Simulation summary

At the DFT (r2SCAN) level, W<sub>3</sub>Ti<sub>2</sub> (space group R-3m) shows a shear modulus μ of 79.3 GPa, an elastic modulus (E) of 213 GPa, a Poisson coefficient of 0.34, a mass per unit volume of 13.5 g cm⁻³, a bulk modulus (K) of 223 GPa and a universal elastic anisotropy (A<sub>U</sub>) of 0.02.